First-principles data

With r2SCAN, we obtain for monoclinic Au2Cu2In (space group No. 12) a computed band gap of 0.00 eV.